Task: estimate the DD-RSH-CAM result for Y_Ta in LiNbO3-type lithium tantalate.
Answer: nearest-neighbor Y-O distance (charge state +4) 2.07 Å, off-center displacement of Y (charge state +4) 0.34 Å, nearest-neighbor Y-O distance (charge state +3) 2.08 Å, off-center displacement of Y (charge state +3) 0.16 Å, nearest-neighbor Y-O distance (charge state +2) 2.09 Å and off-center displacement of Y (charge state +2) 0.11 Å

Task: estimate the DD-RSH-CAM result for Y_Sn in tetragonal rutile tin dioxide.
Answer: nearest-neighbor Y-O distance (charge state +1) 2.09 Å, off-center displacement of Y (charge state +1) 0.38 Å, nearest-neighbor Y-O distance (charge state 0) 2.13 Å, off-center displacement of Y (charge state 0) 0.17 Å, nearest-neighbor Y-O distance (charge state -1) 2.20 Å and off-center displacement of Y (charge state -1) 0.00 Å

Task: estimate the DD-RSH-CAM result for Y on Sr's site in cubic SrTiO3 [Pm-3m].
Answer: nearest-neighbor Y-O distance (charge state +1) 2.28 Å, off-center displacement of Y (charge state +1) 0.38 Å, nearest-neighbor Y-O distance (charge state 0) 2.33 Å and off-center displacement of Y (charge state 0) 0.33 Å

Task: estimate the DD-RSH-CAM result for Y on Zn's site in wurtzite ZnO [P63mc].
Answer: nearest-neighbor Y-O distance (charge state +1) 2.10 Å and off-center displacement of Y (charge state +1) 0.05 Å

Q: What does DD-RSH-CAM give for Y_In in ZnInGaO4 (indium gallium zinc oxide) [R3m, #160]?
A: The nearest-neighbor Y-O distance (charge state +2) is 2.15 Å, the off-center displacement of Y (charge state +2) is 0.38 Å, the nearest-neighbor Y-O distance (charge state +1) is 2.24 Å, the off-center displacement of Y (charge state +1) is 0.12 Å, the nearest-neighbor Y-O distance (charge state 0) is 2.24 Å and the off-center displacement of Y (charge state 0) is 0.13 Å.

Q: What does r²SCAN give for Y on Si's site in α-quartz SiO2 [P3221]?
A: The nearest-neighbor Y-O distance (charge state +1) is 2.01 Å, the off-center displacement of Y (charge state +1) is 1.57 Å, the nearest-neighbor Y-O distance (charge state 0) is 2.03 Å, the off-center displacement of Y (charge state 0) is 1.18 Å, the nearest-neighbor Y-O distance (charge state -1) is 2.07 Å and the off-center displacement of Y (charge state -1) is 0.25 Å.

Q: What does r²SCAN give for Y_La in hexagonal lanthanum oxide?
A: The nearest-neighbor Y-O distance (charge state +2) is 2.18 Å and the off-center displacement of Y (charge state +2) is 0.34 Å.

Q: What does HSE give for Y_Zr in ferroelectric orthorhombic zirconia?
A: The nearest-neighbor Y-O distance (charge state +1) is 2.12 Å, the off-center displacement of Y (charge state +1) is 0.25 Å, the nearest-neighbor Y-O distance (charge state -1) is 2.17 Å and the off-center displacement of Y (charge state -1) is 0.04 Å.